First-principles data

Compound; System; Theory; Remark; Reaction energy of formation from gaseous H2 [eV]
hydrogen adatom on the (211) face of rhodium with a pre-existing adlayer of 2.2 2,4-pentanedionate ligands per nm²; 1.78 nm² cell, acac: acetylacetonate; r2SCAN+rVV10//rev-vdW-DF2; "the same calculation in rev-vdW-DF2 missed its lab check on clean surfaces; the slab's lower magnetic state isn't used"; -0.52